BaSiH6 [R-3m], temperature: 600, doping: 21 | r2SCAN | best-axis power factor S²σ at optimal electron doping at 600 K for a relaxation time of 10 fs: 10.2 μW/(cm K²) | hole transport effective mass at 600 K and a carrier density of 10²¹ cm⁻³: 1.21 m0 | N_v*K* (p = 10²¹ cm⁻³, T = 600 K): 2.5 | maximum p-type power factor along the best axis at 600 K (τ = 10 fs): 35.0 μW/(cm K²)
CsPbBi [Imm2] | r2SCAN | best-axis power factor S²σ at optimal electron doping at 600 K for a relaxation time of 10 fs: 98.1 μW/(cm K²) | maximum p-type power factor along the best axis at 600 K (τ = 10 fs): 95.2 μW/(cm K²) | transport effective mass of electrons for n = 10²⁰ cm⁻³ at 600 K: 0.38 m0 | transport effective mass of holes for p = 10²⁰ cm⁻³ at 600 K: 0.62 m0 | dual-sign Seebeck coefficient at 600 K: 413 μV/K
SrSiH6 [R-3m], temperature: 600, doping: 21 | r2SCAN | best-axis power factor S²σ at optimal electron doping at 600 K for a relaxation time of 10 fs: 9.0 μW/(cm K²) | hole transport effective mass at 600 K and a carrier density of 10²¹ cm⁻³: 1.52 m0 | N_v*K* (p = 10²¹ cm⁻³, T = 600 K): 8.3 | maximum p-type power factor along the best axis at 600 K (τ = 10 fs): 143.2 μW/(cm K²)
BaPdTe [P-6m2] | r2SCAN | best-axis power factor S²σ at optimal electron doping at 600 K for a relaxation time of 10 fs: 88.6 μW/(cm K²) | maximum p-type power factor along the best axis at 600 K (τ = 10 fs): 18.3 μW/(cm K²) | transport effective mass of electrons for n = 10²⁰ cm⁻³ at 600 K: 0.53 m0 | transport effective mass of holes for p = 10²⁰ cm⁻³ at 600 K: 0.28 m0 | dual-sign Seebeck coefficient at 600 K: 0 μV/K